DFT results

Sn3Ge13 (Cm), Tl substituting for Sn (site 3 of 3), 1 in 6
functional: HSE06 hybrid DFT
calculated E_gap (HOMO-LUMO): 0.000 eV

Au3Ag3In2 (P3m1), (11-20) surface, 4.4 Å film
functional: WC
workfunction: 4.41 eV